Simulation summary

At the r2SCAN+rVV10 level, an isolated Pt adatom on single-layer MoTe2 shows a shortest distance to an Te atom at the most stable adsorption site of 2.52 Å, a height above the topmost atom of the clean surface at the most stable adsorption site of 1.16 Å, a net Bader charge at the lowest-energy adsorption site of -0.50 e and an absolute Hirshfeld spin moment of the adatom at its most stable site of 0.00 μB.